Calculated properties

When MoB₃ (molybdenum triboride) in R-3m ((0001) plane strained biaxially by +2.4%) is calculated with HSE, the volume per atom is 9.3 Å^3/atom.
When In₄MgPd₂Sr in Immm is calculated with HISS, the volume per atom is 23.1 Å^3/atom.